DFT results

crystal & space group & case & functional & result \\
\hline
hexagonal Sc$_2$In & P6$_3$/mmc, hexagonal & (10$\bar{1}$0)-oriented surface, 13.0 Å thick & PBEsol & density of states within about 0.2 eV of the Fermi level 1.037 states/eV per atom \\
L12 PtNi$_3$ & - & - & LDA & density of states within about 0.2 eV of the Fermi level 1.700 states/eV per atom; spin polarisation near the Fermi level -61.63 %; largest spin moment on one atom 0.637 μB \\